Formula & Theory & Remark & Maximum zone-center phonon frequency (no LO-TO splitting) [cm⁻¹] \\
\hline
CuAu-ordered Ga$_2$PAs & PBE & without LO-TO splitting & 338 \\